{"formula": "VTaS5", "sg": "#107", "case": "pressure: 1 GPa", "xc": "GGA-PBEsol", "V/N [Å³/atom]": 30.4}
{"formula": "W2Mo2Se7Te", "sg": "Pm", "case": "-1% biaxial strain in the (001) plane", "xc": "GFN1-xTB (tight binding)", "E_strain [meV per atom]": 2.003, "direction-averaged in-plane stress σ_ip (positive for tension) [GPa]": -1.699}
{"formula": "CuAu-ordered In0.5Ga0.5Sb", "sg": "#115", "case": "under biaxial strain of -1.5% in the (110) plane", "xc": "GGA-PBE", "theoretical band gap E_g [eV]": 0.00, "measured": "unstrained In0.5Ga0.5Sb (alloy, F-43m): band gap = 0.43 eV"}
{"formula": "GaAu3", "sg": "#221", "xc": "PET-OMat-S (machine-learned potential)", "remark": "without LO-TO splitting", "ω_max(Γ) [cm^-1]": 122}